Calculated properties

When H_i-F_O in rhombohedral perovskite lanthanum aluminium oxide (ground-state configuration in each charge state) is calculated with HSE06 (remark: rough, as the host's stress is far from linear; the pair may not be bound; it may have changed its form; not checked against measurements), the ε(+2/0) − E_VBM for the lowest-energy orientation under [100] uniaxial stress at -1% strain is 3.783 eV and the ε(+2/0) − E_VBM for the lowest-energy orientation under [100] uniaxial stress at +1% strain is 3.748 eV.